{"formula": "Pm-3m TmTl(111) on Fddd Ag2SO4(001)", "xc": "r²SCAN+rVV10", "remark": "this method failed a lab check: work of separation", "ideal work of separation [J m-2]": 3.07}
{"formula": "tetragonal KAgO(101) on top of hexagonal WSe2(0001)", "xc": "r²SCAN+rVV10", "ideal work of separation [J m-2]": 0.236, "shortest nearest-neighbour distance across the interface [angstrom]": 3.10, "interface dipole (ID) [eV]": -1.08}
{"formula": "cubic TaC(100)/tetragonal TlAlF4(001) contact", "xc": "r²SCAN+rVV10 with HSE06 band edges", "remark": "this method failed a lab check: a barrier's change between two metals on one substrate", "Φ_Bn [eV]": 1.82, "Φ_Bp [eV]": 3.45}
{"formula": "cubic V(110) on top of orthorhombic SiS2(010), fit 3", "xc": "r²SCAN+rVV10", "remark": "this method failed a lab check: work of separation", "ideal work of separation [J m-2]": 2.71}
{"formula": "MoNb on amorphous SiO2", "xc": "r²SCAN", "remark": "a learned potential made the glass", "Φ_m,eff [eV]": 3.93, "work function Φ of the detached electrode [eV]": 3.90, "work of adhesion W_ad for rigid separation [J m-2]": 2.12}
{"formula": "orthorhombic Ag3PSe4(010) on top of cubic Ge(111)", "xc": "r²SCAN+rVV10", "ideal work of separation [J m-2]": 0.995, "shortest nearest-neighbour distance across the interface [angstrom]": 2.34, "interface dipole (ID) [eV]": 0.404}
{"formula": "orthorhombic CsCuO(110)/4H SiC(10-10) heterostructure", "xc": "r²SCAN+rVV10 with HSE06 band edges", "VBO (CsCuO relative to SiC) [eV]": 1.33, "CBO (CsCuO relative to SiC) [eV]": 0.374}
{"formula": "cubic PaAs(100) on top of monoclinic AlNbO4(001)", "xc": "r²SCAN+rVV10", "shortest nearest-neighbour distance across the interface [angstrom]": 2.24, "interface dipole (ID) [eV]": -0.320}
{"formula": "Pbam Pb3O4(110) on Fm-3m CaF2(111), fit 2", "xc": "r²SCAN+rVV10 with HSE06 band edges", "VBO (Pb3O4 relative to CaF2) [eV]": 4.34, "CBO (Pb3O4 relative to CaF2) [eV]": -3.41}
{"formula": "A7 Sb", "xc": "r²SCAN+rVV10", "calculated density [g cm⁻³]": 6.59, "energy of cohesion [eV/atom]": 2.80, "N(E_F) [per eV per atom]": 0.074, "experimental value": "density 6.62 g/cm³ (A7), cohesive energy 262 kJ/mol (heat of atomization)"}
{"formula": "tetragonal Dy2O2Te(101) on top of hexagonal MoSe2(0001)", "xc": "r²SCAN+rVV10", "ideal work of separation [J m-2]": 0.529, "shortest nearest-neighbour distance across the interface [angstrom]": 3.05, "interface dipole (ID) [eV]": -1.35}
{"formula": "orthorhombic PtGe(101) on top of hexagonal MnTe(0001)", "xc": "r²SCAN+rVV10", "remark": "this method failed a lab check: work of separation", "ideal work of separation [J m-2]": 1.04}
{"formula": "Pm-3m RuAl(110) on Ama2 Sr2GeSe4(100), fit 2", "xc": "r²SCAN+rVV10", "remark": "this method failed a lab check: work of separation", "ideal work of separation [J m-2]": 1.52}
{"formula": "zinc-blende GaAs", "sg": "F-43m", "xc": "r²SCAN+rVV10", "calculated density [g cm⁻³]": 5.34, "decomposition energy (negative if stable) [meV per atom]": -441, "energy of cohesion [eV/atom]": 3.49, "experimental value": "density 5.31 g/cm³ (zincblende, 300 K), cohesive energy 155.5 kcal/mol, or 3.372 eV per atom (atomization energy per formula unit)"}
{"formula": "R-3m PtCoO2(0001) on I-42d AgGaTe2(101), fit 2", "xc": "r²SCAN+rVV10", "shortest nearest-neighbour distance across the interface [angstrom]": 2.30, "interface dipole (ID) [eV]": 0.0376}
{"formula": "La2O", "sg": "Fd-3m", "xc": "r²SCAN", "bulk modulus B [GPa]": 56}
{"formula": "hexagonal Zr2InN(0001)/rhombohedral Al2O3(0001) contact", "xc": "r²SCAN+rVV10 with HSE06 band edges", "remark": "this method failed a lab check: a barrier's change between two metals on one substrate", "Φ_Bn [eV]": 3.85, "Φ_Bp [eV]": 4.34}
{"formula": "monoclinic Gd3BiO3(100)/tetragonal Sr2ZnN2(001) heterostructure", "xc": "r²SCAN+rVV10 with HSE06 band edges", "remark": "4f levels left out", "VBO (Gd3BiO3 relative to Sr2ZnN2) [eV]": 2.10, "CBO (Gd3BiO3 relative to Sr2ZnN2) [eV]": 1.11}
{"formula": "tetragonal Sr2TiO4(001)/tetragonal Cu2ZnSnS4(001) heterostructure, fit 2", "xc": "r²SCAN+rVV10 with HSE06 band edges", "VBO (Sr2TiO4 relative to Cu2ZnSnS4) [eV]": -1.79, "CBO (Sr2TiO4 relative to Cu2ZnSnS4) [eV]": 0.410}
{"formula": "orthorhombic Au2O3(010)/cubic Si(110) heterostructure", "xc": "r²SCAN+rVV10 with HSE06 band edges", "VBO (Au2O3 relative to Si) [eV]": -1.27, "CBO (Au2O3 relative to Si) [eV]": 0.115}
{"formula": "monoclinic Y2SiO5(20-1)/tetragonal CuGaS2(110) heterostructure", "xc": "r²SCAN+rVV10 with HSE06 band edges", "VBO (Y2SiO5 relative to CuGaS2) [eV]": -2.95, "CBO (Y2SiO5 relative to CuGaS2) [eV]": 1.43}
{"formula": "cubic Na(100) on top of orthorhombic NiSi(111)", "xc": "r²SCAN+rVV10", "ideal work of separation [J m-2]": 1.50, "shortest nearest-neighbour distance across the interface [angstrom]": 2.73, "CPD [eV]": -1.85}
{"formula": "cubic LaAlO3(110) on top of cubic BP(110)", "xc": "r²SCAN+rVV10", "ideal work of separation [J m-2]": 1.42, "shortest nearest-neighbour distance across the interface [angstrom]": 1.48, "interface dipole (ID) [eV]": -1.68}
{"formula": "rhombohedral Sb(0001) on top of rhombohedral In6WO12(11-20)", "xc": "r²SCAN+rVV10", "remark": "this method failed a lab check: work of separation", "ideal work of separation [J m-2]": 0.588}